{"formula": "NbTaN2", "sg": "Imm2, No. 44", "xc": "rSCAN", "remark": "doubtful: it includes the strain energy of another functional's geometry", "E_form [eV atom⁻¹]": -1.39}
{"formula": "Ga5AlP6", "sg": "Pm", "xc": "r²SCAN", "calculated E_g (direct) [eV]": 1.926}